Simulation summary

When a free-standing (210) film of 4 cation layers cut from brookite (Pbca) TiO2 (indexed on a 9.2 × 5.4 × 5.1 Å cell, bare) is calculated with r²SCAN on r²SCAN+rVV10 geometries (remark: not checked against measurements; these methods wrongly put other TiO2 phases below rutile), the total energy referenced to the bulk rutile structure (space group P42/mnm) is 228.7 meV per cation and the bulk energy of the corresponding polymorph with respect to rutile (P42/mnm) is -28.7 meV per cation.